## cubic intermetallic VNi₅ (space group F4̄3m, No. 216)
rMS-RPBEl results
density of states within about 0.2 eV of the Fermi energy: 0.779 states/eV per atom

## hexagonal intermetallic BaPt₃Ag₂ (space group P6/mmm, No. 191)
rSCAN results
density of states within about 0.2 eV of the Fermi energy: 0.299 states/eV per atom

## rhombohedral cobalt palladium germanide CoPdGe₄ (space group R3̄m, No. 166), -1% isotropic strain within the (0001) plane
r²SCAN results
density of states within about 0.2 eV of the Fermi energy: 0.327 states/eV per atom
strain energy: 0.491 meV atom⁻¹
mean in-plane stress (negative in compression): -0.017 GPa

## MoZr2C3 (space group P3m1)
OFR2 results
density of states within about 0.2 eV of the Fermi energy: 0.628 states/eV per atom

## TaSnSe2 (space group P-6m2)
GGA-PBEsol results
density of states within about 0.2 eV of the Fermi energy: 0.403 states/eV per atom
mean magnitude of the group velocity on the Fermi surface: 5.136 10⁵ m/s
Voigt–Reuss–Hill shear modulus: 23.24 GPa
E_Hill: 62.62 GPa
single-crystal elastic constant C11: 133.8 GPa
single-crystal elastic constant C12: 37.82 GPa

## tetragonal intermetallic TiAuAl₂ (space group P4/mmm, No. 123)
WC results
density of states within about 0.2 eV of the Fermi energy: 0.478 states/eV per atom
mean magnitude of the group velocity on the Fermi surface: 4.901 10⁵ m/s

## tetragonal intermetallic TiCoAgCu (space group P4mm, No. 99), at 6 GPa
LDA results
density of states within about 0.2 eV of the Fermi energy: 0.870 states/eV per atom
mean magnitude of the group velocity on the Fermi surface: 2.319 10⁵ m/s

## tetragonal intermetallic WPtCu (space group P4/nmm, No. 129), +1% isotropic strain within the (110) plane
r²SCAN results
density of states within about 0.2 eV of the Fermi energy: 0.439 states/eV per atom
strain energy: 2.119 meV atom⁻¹
mean in-plane stress (negative in compression): 2.321 GPa